Within r2SCAN+rVV10, a full inhibitor layer of 1,2,4-triazole (bound by triazole → C2H3N3*) on bare Ru(0001) slab (A = 1.57 nm², θ = 3.8 molecules nm⁻²) (remark: this method missed its lab check on layers' densities and losses) is found to have a mean reaction energy per molecule of -3.23 eV and a ΔE for re-adding the most weakly bound molecule to the layer of -3.27 eV.

A full inhibitor layer of ethanol (bound by EtOH → C2H5O* + H*, opening a bond of the surface) on SiOCH model surface of methylated a-SiO2 (2.8 Si-CH3/nm², 1.4 OH/nm²) (A = 1.45 nm², θ = 3.4 molecules nm⁻²) was studied in optB88-vdW//r2SCAN+rVV10 (remark: r2SCAN+rVV10 missed its lab check on layers' densities and losses; one patch of a glass that a learned potential made; sensitive to the site; the slab may have a lower form; this layer may not form), where its mean reaction energy per molecule equals -0.93 eV and its ΔE for re-adding the most weakly bound molecule to the layer equals -0.86 eV.